First-principles data

According to r2SCAN+rVV10, gadolinium-doped ZrO₂, monoclinic P21/c polymorph, 6.25% cation-site substitution, 1.56% of O sites vacant as compensation (Zr₃₀Gd₂O₆₃ SQS supercell, one configuration, matched to the polar phase's (111) plane at +1% biaxial strain, own lowest-energy orientation) (remark: not checked against measurements) has an energy relative to the polar Pca21 film of 35.5 meV per formula unit.